Calculations on InVCSn [P3m1] with PET-OMat-S (machine-learned potential) yield a lowest optical phonon at the zone centre (negative if imaginary) of 50.12 cm⁻¹.

Calculations on HgCd2S2Se [P3m1] with PBEsol (remark: doubtful) yield an elastic constant C44 of 13.49 GPa, a Poisson's ratio (Hill average) of 0.380, a longitudinal speed of sound in a polycrystal of 3.586 km/s, a transverse speed of sound in a polycrystal of 1.579 km/s and an elastic Debye temperature of 179.0 K.

With HSE03, we obtain for an isolated sheet of W2HfS3Se3 a calculated band gap of 0.71 eV.

Calculations on BaGaGeH [P3m1, #156] (+3% (11-20) biaxial strain) with PBE+D3 yield a volume of 22.7 Å³ per atom.

Calculations on SiO2 [Fd-3m] (-2.4% uniaxial strain along [111]) with LDA yield an energy relative to the unstrained cell of 6.220 meV/atom and a uniaxial stress, positive in tension of -4.765 GPa.

Calculations on PtNi3Ge2Si2 [Pm, #6] (biaxially strained by +1.5% in the (001) plane, cell otherwise fixed) with LDA yield a density of states within about 0.2 eV of the Fermi level of 0.314 states/eV per atom.

With PBEsol, we obtain for Li5Cl4Br [I4/mmm] a density of 2.503 g/cm³, a mean distance to the nearest neighbour of 2.505 Å, a lattice constant a of 3.642 Å, a lattice constant c of 25.66 Å and a mean distance from the Li site to its 6 nearest neighbours of 2.572 Å.

With r2SCAN+SOC, we obtain for MgZnNI [R3m, #160] (under 12 GPa pressure) a volume of 15.1 Å³ per atom.